{"compound": "InN", "space_group": "F-43m", "system": "(110) surface, 7.1 Å film", "method": "DFT-PBEsol", "ionization potential [eV]": 5.32}
{"compound": "HgZnSeTe", "space_group": "#160", "system": "(11-20) face, film 6.6 angstroms in thickness", "method": "DFT-PBE", "electron affinity [eV]": 4.16}
{"compound": "LaFePtSi₂", "space_group": "#119", "system": "(1 0 0) face, film 6.1 angstroms in thickness", "method": "DFT-PBE", "remark": "doubtful", "theoretical band gap [eV]": 0.00}
{"compound": "YScInN₃", "space_group": "#107", "system": "(1 1 0) face, film 7.0 angstroms in thickness", "method": "DFT-r2SCAN", "surface energy [J/m2]": 1.03}
{"compound": "W₃Mo", "space_group": "#65", "system": "(0 1 0) face, film 6.7 angstroms in thickness", "method": "r2SCAN+SOC", "remark": "doubtful", "density of states within about 0.2 eV of the Fermi level [states/eV per atom]": 0.769}
{"compound": "WSSe", "system": "freestanding sheet", "method": "DFT-HSE06", "remark": "doubtful", "electron affinity [eV]": 3.07}
{"compound": "MgZnSi₂N₄", "space_group": "#7", "system": "neutral Si-site vacancy (site 2 of 2), supercell of 32 atoms", "method": "DFT-PBE", "mean outward shift of the defect site's first shell of neighbours [Å]": 0.238, "largest shift of a host atom [Å]": 0.279}
{"compound": "ZrTiN2", "space_group": "P4/mmm", "system": "(110) surface, 4.4 Å film", "method": "DFT-PBE", "work function [eV]": 2.51}
{"compound": "Hf2GaSb3", "space_group": "P-4m2", "system": "Ge substituting for Ga, 1 in 4", "method": "DFT-r2SCAN", "substitution energy [eV]": 0.07}
{"compound": "LaIrSi3", "space_group": "I4mm", "method": "DFT-PBEsol", "density of states within about 0.4 eV of the Fermi level [states/eV per atom]": 0.320}
{"compound": "TiNbCo₄", "space_group": "#216", "system": "neutral Ti-site vacancy, vs. pure elements, 24 atoms/cell", "method": "DFT-PBEsol", "formation energy [eV]": 2.97}
{"compound": "RbKTiCl₆", "space_group": "#216", "method": "DFT-r2SCAN", "density [g/cm³]": 2.645, "mean distance to the nearest neighbour [Å]": 2.604, "lattice constant a [Å]": 9.890, "mean distance from K to its 12 nearest neighbours [Å]": 3.499, "mean distance from Rb to its 12 nearest neighbours [Å]": 3.499}